{"compound": "free-standing Hf₀.₅Zr₀.₅O₂ slab (parent phase: tetragonal P42/nmc, orientation: (101), cation layers: 6)", "system": "indexed on a 3.6 × 3.6 × 5.2 Å cell, Hf and Zr in alternate planes, bare, doped with 1 Ge for Hf per 45 Å² cell, dopants in the second cation layer", "method": "one-shot HSE06 on r²SCAN+rVV10 orbitals and geometries", "remark": "the same calculation in r2SCAN+rVV10 missed its lab check", "segregation energy from the film's middle (negative if favorable) [eV per Ge]": -0.042}